InGaAl₂P₄ in Amm2 was studied in PBEsol+D3(BJ) (remark: doubtful: it includes the strain energy of another functional's geometry), where its formation energy per atom equals -0.4 eV per atom.
Zr2SSeTe2 in P3m1 was studied in HSE06+D3(BJ), where its formation energy per atom equals -1.2 eV per atom.
monoclinic CuAgN<sub>2</sub>C<sub>2</sub>O<sub>2</sub> in #12 was studied in SCAN+rVV10, where its formation energy per atom equals 0.3 eV per atom.
orthorhombic Lu<sub>2</sub>S<sub>2</sub>Te in #71 was studied in DFT-PBEsol, where its formation energy per atom equals -1.8 eV per atom.